α-gallium mononitride, Al-N pair (Al_Ga–N_i), charge +1, spin 1, about Cs symmetry, nucleus: Ga with 4 N at 1.92 to 1.95 Å, 4.56 Å from the atom with the most spin, mean of 2 alike
functional: DFT-HSE06
⁶⁹Ga quadrupolar coupling constant CQ: -7.21 MHz
EFG asymmetry parameter η: 0.25
spin-up minus spin-down electron count in the atom's Voronoi cell: 0.003 electrons
s contribution to the site's PAW-sphere spin magnetisation: 0.001 electrons
l = 1 component of the spin population in the atom's PAW sphere: 0.002 electrons
atomic d spin population ρd (PAW sphere): 0.001 electrons

beta-gallium sesquioxide [C2/m, No. 12], C-F pair (C_O–F_O), charge 0, spin 1/2, on the O site with 3 Ga at a mean 1.91 Å and the O site with 3 Ga at a mean 1.87 Å, about C1 symmetry, nucleus: Ga with 1 C at 1.88 Å and 3 O at 1.92 to 1.99 Å, 1.88 Å from the atom with the most spin
functional: r2SCAN on HSE06 geometries
remark: this charge is never the stable one
⁶⁹Ga quadrupolar coupling constant CQ: -71.3 MHz
spin-up minus spin-down electron count in the atom's Voronoi cell: 0.006 electrons

InGaZnO4 [P2/m], interstitial O, Ga and Zn ordered in rows, charge +1, spin 1/2, about Cs symmetry, nucleus: Ga with 5 O at 1.87 to 2.04 Å, 2.04 Å from the atom with the most spin
functional: DD-PBE0 on HSE06 geometries
remark: the state is in doubt
⁶⁹Ga quadrupolar coupling constant CQ: 7.17 MHz
spin-up minus spin-down electron count in the atom's Voronoi cell: -0.001 electrons